First-principles data

amorphous 4:1:1 indium-gallium-zinc oxide, O atom (bonded to 4 In; 2.63 Å from the defect) at an O vacancy (charge +2; the missing O was bonded to 3 In and 1 Zn; nearest metals Zn at 2.1 Å, In at 2.4 Å, In at 2.7 Å, In at 2.8 Å and Ga at 3.2 Å) by HSE06 on r2SCAN geometries (remark: such values missed their lab check; a learned potential made the glass; includes a lasting rearrangement of the glass) -> oxygen-17 quadrupolar coupling C_Q -2.92 MHz
amorphous 3:1:2 indium-gallium-zinc oxide, Zn atom (bonded to 5 O; 3.41 Å from the defect) at interstitial H (charge -1; as a hydroxyl; nearest metals Zn at 2.3 Å, Zn at 2.5 Å, In at 2.6 Å, In at 2.6 Å and In at 2.9 Å) by LAK on r2SCAN geometries (remark: such values missed their lab check; a learned potential made the glass; it may ionize in a larger cell; metals trap two of the electrons, and in HSE06 such forms are almost never as stable as charge +1) -> QCC C_Q for Zn-67 -23.0 MHz